compound & symmetry & system & method & result \\
\hline
Sr-Ni-Al compound Sr$_{2}$NiAl & R3m & - & HISS+SOC & density of states within about 0.2 eV of the Fermi level 0.689 states/eV per atom; mean Fermi velocity 4.657 10⁵ m/s \\
Cu$_{2}$TeI$_{2}$Br$_{4}$ & P$\bar{1}$ & - & r2SCAN+D3(BJ) & mean distance from I to its nearest neighbour 2.483 Å \\
La-Ru-Zn compound La$_{3}$RuZn$_{2}$ & P4/mmm & under biaxial strain of -2.4% in the (001) plane & HISS & computed band gap 0.00 eV \\
Au-Ag-Al compound AuAgAl$_{2}$ & P4/mmm & - & GGA-PBEsol & Drude plasma energy (mean over directions) 8.030 eV; Drude plasma energy (in the basal plane) 8.961 eV; Drude plasma energy (along c) 5.729 eV; resistivity times mean free path, ρλ (mean over directions) 9.525 10⁻¹⁶ Ω m²; resistivity times mean free path, ρλ (in the basal plane) 7.829 10⁻¹⁶ Ω m²; resistivity times mean free path, ρλ (along c) 16.81 10⁻¹⁶ Ω m² \\